[Boltzmann equation in r²SCAN+rVV10] CdI2-type HfS₂: wave-like tunneling fraction of the lattice thermal conductivity at 300 K from the Boltzmann transport equation with r2SCAN = 0.67 %, worst-direction phonon thermal conductivity kph at 300 K (Boltzmann transport, r2SCAN) = 2.96 W/(m·K), mean ratio of phonon line width to phonon frequency at 300 K (DFT-BTE, r2SCAN) = 2.75 %, isotropically averaged lattice contribution to the thermal conductivity at 300 K (vdW-corrected r2SCAN) = 13.62 W/(m·K)
[Boltzmann equation in r²SCAN] orthorhombic InGa₂N₃ (#36): wave-like tunneling fraction of the lattice thermal conductivity at 300 K from the Boltzmann transport equation with r2SCAN = 0.00 %, ratio of maximum to minimum directional lattice thermal conductivity at 300 K from the Boltzmann transport equation with the r2SCAN functional = 1.10, worst-direction phonon thermal conductivity kph at 300 K (Boltzmann transport, r2SCAN) = 62.56 W/(m·K), mean ratio of phonon line width to phonon frequency at 300 K (DFT-BTE, r2SCAN) = 0.30 %, r2SCAN BTE lattice thermal conductivity at 300 K, averaged over x, y and z = 66.12 W/(m·K)
[Boltzmann equation in r²SCAN+rVV10] Sr2ZnS3 (Pnma): wave-like tunneling fraction of the lattice thermal conductivity at 300 K from the Boltzmann transport equation with r2SCAN = 8.08 %, ratio of maximum to minimum directional lattice thermal conductivity at 300 K from the Boltzmann transport equation with the r2SCAN functional = 2.09, worst-direction phonon thermal conductivity kph at 300 K (Boltzmann transport, r2SCAN) = 1.71 W/(m·K), mean ratio of phonon line width to phonon frequency at 300 K (DFT-BTE, r2SCAN) = 1.76 %, r2SCAN BTE lattice thermal conductivity at 300 K, averaged over x, y and z = 2.44 W/(m·K)
[Boltzmann equation in r²SCAN] tetragonal PdS: wave-like tunneling fraction of the lattice thermal conductivity at 300 K from the Boltzmann transport equation with r2SCAN = 0.68 %, ratio of maximum to minimum directional lattice thermal conductivity at 300 K from the Boltzmann transport equation with the r2SCAN functional = 1.31, worst-direction phonon thermal conductivity kph at 300 K (Boltzmann transport, r2SCAN) = 18.49 W/(m·K), mean phonon Γ/ω (r2SCAN, 300 K) = 0.3 %, r2SCAN BTE lattice thermal conductivity at 300 K, averaged over x, y and z = 22.36 W/(m·K)
[Boltzmann equation in r²SCAN] tetragonal Mg₂CdZnO₄ (#121): wave-like tunneling fraction of the lattice thermal conductivity at 300 K from the Boltzmann transport equation with r2SCAN = 1.15 %, ratio of maximum to minimum directional lattice thermal conductivity at 300 K from the Boltzmann transport equation with the r2SCAN functional = 1.76, worst-direction phonon thermal conductivity kph at 300 K (Boltzmann transport, r2SCAN) = 14.47 W/(m·K), mean ratio of phonon line width to phonon frequency at 300 K (DFT-BTE, r2SCAN) = 0.87 %, average κL (r2SCAN, 300 K) = 21.79 W/(m·K)
[Boltzmann equation in r²SCAN] tetragonal Mg₂HgZn₂Se₅ (#119): wave-like tunneling fraction of the lattice thermal conductivity at 300 K from the Boltzmann transport equation with r2SCAN = 4.31 %, ratio of maximum to minimum directional lattice thermal conductivity at 300 K from the Boltzmann transport equation with the r2SCAN functional = 2.59, worst-direction phonon thermal conductivity kph at 300 K (Boltzmann transport, r2SCAN) = 1.31 W/(m·K), mean ratio of phonon line width to phonon frequency at 300 K (DFT-BTE, r2SCAN) = 2.34 %, average κL (r2SCAN, 300 K) = 2.7 W/(m·K)
[Boltzmann equation in r²SCAN] monoclinic BeGeSbP (#9): wave-like tunneling fraction of the lattice thermal conductivity at 300 K from the Boltzmann transport equation with r2SCAN = 0.00 %, r2SCAN anisotropy ratio (max/min) of the lattice thermal conductivity κL at 300 K = 1.11, r2SCAN phonon thermal conductivity κph in the direction of poorest heat conduction at 300 K = 30.44 W/(m·K), mean phonon Γ/ω (r2SCAN, 300 K) = 0.4 %, r2SCAN BTE lattice thermal conductivity at 300 K, averaged over x, y and z = 31.69 W/(m·K)
[Boltzmann equation in r²SCAN] hexagonal Zn₂InGaO₅ (#194): wave-like tunneling fraction of the lattice thermal conductivity at 300 K from the Boltzmann transport equation with r2SCAN = 1.00 %, ratio of maximum to minimum directional lattice thermal conductivity at 300 K from the Boltzmann transport equation with the r2SCAN functional = 1.81, worst-direction phonon thermal conductivity kph at 300 K (Boltzmann transport, r2SCAN) = 15.11 W/(m·K), mean ratio of phonon line width to phonon frequency at 300 K (DFT-BTE, r2SCAN) = 1.30 %, r2SCAN BTE lattice thermal conductivity at 300 K, averaged over x, y and z = 23.25 W/(m·K)